First-principles data

DD-r²SCANH with spin-orbit coupling gives RbAsF6 (space group R-3m, No. 166) a calculated band gap of 12.49 eV.